Simulation summary

r2SCAN on HSE06 geometries run on diamond cubic silicon, Zn–Cu complex (Zn_Si–Cu_i), charge 0, spin 1/2, about Cs symmetry, nucleus: Si with 3 Si at 2.34 to 2.36 Å, 1 Cu at 2.53 Å and 1 Zn at 2.55 Å, with the most spin, mean of 2 alike (remark: the isotropic part lacks core polarization) finished: isotropic ²⁹Si hyperfine coupling a = -62.7 MHz, axial ²⁹Si hyperfine coupling b (A∥ = a + 2b) = -18.6 MHz
hybrid DFT (HSE06) run on 4H-silicon carbide, Ti–vacancy complex (Ti_Si–Va_C), 4H polytype, charge +1, spin 1/2, on the hexagonal site of C and the quasi-cubic site of Si, about Cs symmetry, nucleus: Si with 3 C at 1.85 to 1.88 Å, 3.0 Å from the atom with the most spin, mean of 2 alike (remark: the isotropic part lacks core polarization) finished: isotropic ²⁹Si hyperfine coupling a = -19.4 MHz, axial ²⁹Si hyperfine coupling b (A∥ = a + 2b) = -6.06 MHz